Simulation summary

HSE06 hybrid DFT run on MgLa2FeO6 in R-3 (remark: doubtful: the run may have ended in a false, metastable or unconverged electronic or spin state) finished: maximum site-projected spin moment = 1.972 Bohr magnetons